Calculated properties

PBEsol run on K₆S₄Zn (P6₃mc, hexagonal), under uniaxial strain of +1.5% in the [11-20] direction (remark: doubtful) finished: directionally averaged hole effective mass (harmonic mean) = 1.329 m₀
PBE+D3 run on Cd₄Se₅Zn (Imm2, orthorhombic) finished: directionally averaged hole effective mass (harmonic mean) = 0.164 m₀
optB88-vdW run on Cl₄Hf (P2/c, monoclinic) (remark: doubtful) finished: directionally averaged hole effective mass (harmonic mean) = 1.696 m₀
PBE run on Al₃La₂O₉Sc (Cmmm, orthorhombic) finished: directionally averaged hole effective mass (harmonic mean) = 0.853 m₀